Relaxed structures from a DFT study of Li on Ga's site next to N on O's site in Ga2O3 (C2/m); on the Ga site with 4 O at a mean 1.84 Å and the O site with 3 Ga at a mean 1.91 Å

They can include metastable forms, forms that only their symmetry keeps from distorting, and reference structures, such as a clean host or a free molecule. Many lattices were held, and may come from another functional. Learned potentials proposed many of the starting structures, and made any amorphous part.

A supercell with the defect (67 Ga, 1 Li, 1 N and 101 O atoms, charge +1, net moment 2 μB), relaxed in HSE06:
170
Lattice="-3.3507 -4.5598 -11.2842 -1.3888 -12.1593 5.641 -10.8679 6.0797 -5.6454" pbc="T T T"
Ga -13.617 1.51 -15.251
O -13.073 -4.548 -13.5
O -13.06 -1.52 -13.511
O -13.065 1.509 -13.511
Ga -10.18 -3.062 -12.939
Ga -10.168 -0.027 -12.932
O -9.197 -4.581 -12.646
O -9.187 -1.544 -12.643
Ga -13.401 -6.065 -12.337
Ga -13.409 -3.036 -12.338
Ga -13.406 -0.007 -12.348
O -11.541 -6.063 -11.653
O -11.515 -0.007 -11.662
O -5.398 -4.562 -11.645
O -11.521 -3.039 -11.648
O -13.561 -7.622 -10.914
O -7.457 -6.086 -10.916
O -13.577 -4.551 -10.933
O -7.451 -3.058 -10.907
O -13.57 -1.513 -10.931
Ga -11.908 -10.616 -10.257
Ga -5.586 -6.104 -10.251
Ga -11.674 -7.568 -10.193
Ga -11.68 -4.561 -10.234
Ga -5.565 -3.056 -10.221
Ga -11.68 -1.527 -10.243
Ga -11.676 1.519 -10.248
O -9.867 -7.561 -9.875
O -3.677 -6.103 -9.91
O -9.777 -4.579 -9.879
O -9.77 -1.533 -9.905
O -9.752 1.516 -9.915
Ga -8.813 -6.153 -9.611
Ga -8.797 -3.065 -9.614
Ga -8.807 -0.017 -9.571
O -9.204 -10.363 -9.396
O -11.903 -12.108 -9.095
O -12.025 -9.159 -9.066
O -5.933 -7.619 -9.083
O -12.114 -6.051 -9.057
O -5.894 -4.575 -9.076
O -12.032 -3.036 -9.078
O -5.901 -1.534 -9.054
O -11.989 0.001 -9.094
O -11.997 3.041 -9.1
N -8.648 -9.712 -8.459
O -8.342 -6.093 -7.813
O -8.301 -3.026 -7.849
O -8.3 0.011 -7.822
O -8.287 -12.256 -7.74
Ga -5.467 -13.671 -7.307
Ga -5.425 -10.646 -7.326
Ga -11.544 -9.144 -7.303
Ga -5.443 -7.601 -7.329
Ga -11.576 -6.074 -7.316
Ga -5.445 -4.568 -7.305
Ga -11.554 -3.04 -7.31
Ga -5.431 -1.527 -7.285
Ga -11.523 0 -7.321
Ga -11.546 3.043 -7.323
O -4.452 -12.167 -7.01
O -10.57 -10.671 -6.969
O -4.459 -9.117 -7.017
O -10.564 -7.611 -7.034
O -4.46 -6.089 -7.008
O -10.571 -4.565 -7.003
O -4.449 -3.053 -7.011
O -10.548 -1.529 -7.024
O -10.544 1.53 -7.033
O -10.568 4.572 -7.048
Ga -8.661 -4.518 -6.708
Ga -2.531 -3.046 -6.702
Ga -8.652 -1.509 -6.678
Ga -8.646 1.536 -6.674
Ga -8.673 -13.779 -6.646
Ga -8.708 -10.787 -6.536
Ga -8.75 -7.438 -6.524
O -6.812 -10.604 -6.055
O -6.838 -7.642 -6.064
O -6.778 -13.693 -5.974
O -12.892 -9.125 -6.021
O -12.902 -6.086 -6.008
O -6.786 -4.575 -6.004
O -6.774 -1.513 -5.99
O -6.757 1.555 -6.002
O -8.858 -9.109 -5.382
O -2.691 -4.564 -5.315
O -8.821 -3.035 -5.278
O -2.704 -1.525 -5.285
O -8.816 0.02 -5.263
O -8.816 3.067 -5.276
O -8.832 -12.19 -5.207
O -8.848 -6.046 -5.213
Ga -6.929 -12.195 -4.555
Ga -6.914 -9.118 -4.627
Ga -13.072 -7.597 -4.608
Ga -6.936 -6.059 -4.587
Ga -6.942 -3.019 -4.594
Ga -6.941 0.006 -4.571
Ga -6.889 3.062 -4.608
O -5.052 -15.184 -4.267
O -5.028 -12.155 -4.276
O -5.024 -9.118 -4.288
O -11.141 -7.594 -4.293
O -5.047 -6.087 -4.285
O -11.172 -4.538 -4.253
O -5.042 -3.04 -4.29
O -11.134 -1.526 -4.265
O -5.03 0.001 -4.281
O -11.186 1.518 -4.29
Ga -4.042 -13.678 -3.98
Ga -4.031 -10.637 -3.982
Ga -10.172 -9.119 -3.99
Ga -4.039 -7.597 -3.99
Ga -4.046 -4.56 -4.048
Ga -10.151 -3.038 -3.972
Ga -4.048 -1.524 -3.991
Ga -10.181 0.015 -3.988
Ga -10.189 3.028 -4
Ga -10.215 -6.058 -3.93
O -7.283 -10.627 -3.466
O -7.267 -7.595 -3.449
O -7.305 -4.555 -3.45
O -7.271 -1.521 -3.414
O -7.24 1.553 -3.441
O -3.537 -4.572 -2.313
O -3.591 -13.682 -2.207
O -3.603 -10.631 -2.203
O -9.68 -9.106 -2.224
O -3.62 -7.585 -2.211
O -9.708 -6.063 -2.179
O -9.691 -3.043 -2.196
O -3.606 -1.548 -2.217
O -3.589 1.471 -2.2
Ga -6.825 -10.632 -1.682
Ga -6.816 -7.585 -1.658
Ga -6.888 -4.581 -1.693
Ga -6.82 -1.554 -1.63
O -5.844 -12.154 -1.387
O -5.848 -9.111 -1.376
O -11.99 -4.55 -1.389
O -5.858 -3.1 -1.332
O -5.872 -6.057 -1.237
Ga -3.93 -12.158 -1.05
Ga -3.93 -9.112 -1.055
Ga -10.072 -7.607 -1.062
Ga -3.874 -6.034 -1.081
Ga -3.872 -3.09 -1.092
Ga -10.097 -4.533 -1.043
Ga -3.941 -0.054 -1.032
O -2.029 -9.13 -0.37
O -1.98 -6.135 -0.389
O -1.996 -2.994 -0.388
O -8.158 -7.552 -0.339
O -8.167 -4.625 -0.322
O -3.973 -4.56 0.185
O -4.058 -7.606 0.345
O -4.095 -10.641 0.362
O -10.323 -6.086 0.356
Li -5.688 -4.352 0.638
Ga -2.215 -10.631 1.048
Ga -2.15 -7.598 1.004
Ga -2.259 -4.567 1.03
O -6.35 -9.059 1.392
Ga -5.432 -10.647 1.665
Ga -5.191 -7.679 1.76
O -2.537 -12.16 2.199
O -2.583 -9.099 2.199
O -2.548 -6.104 2.191
Ga -2.108 -12.158 3.981
